Calculated properties

SrPb₄Se₅ in R-3m / phonons at Γ and the response to a field (r2SCAN+rVV10) / total (electronic + ionic) dielectric constant passed to AMSET: 81.6 / effective phonon energy for polar optical scattering: 19 meV